First-principles data

According to r²SCAN, SrBiCuS3 (space group P21/m) has a hole effective mass along the b axis of 0.54 m₀.